First-principles data

We ran r2SCAN on Sc2Zr4In3 in C2/m and found that its elastic stiffness C44 is 66.7 GPa, its elastic stiffness C55 is 43.7 GPa, its elastic stiffness C66 is 54.1 GPa, its elastic stiffness C15 is 4.6 GPa, its elastic stiffness C25 is 20.3 GPa and its elastic stiffness C35 is -23.5 GPa. We ran r2SCAN on Y2Co2Zn3 in C2/m and found that its average Y Bader charge is 1.56 e, its average Co Bader charge is -0.93 e and its average Zn Bader charge is -0.42 e. We ran r²SCAN+U on Cu3Ni(OH)6Br2 in R-3m and found that its conduction-band effective mass parallel to the ab plane is 15 mₑ and its m_e*[001] is 14 mₑ. When NbOIBr in C2 is calculated with r²SCAN+rVV10, the distance between the nearest niobium and oxygen atoms is 1.83 Å, the distance between the nearest niobium and bromine atoms is 2.59 Å and the distance between the nearest niobium and iodine atoms is 2.88 Å.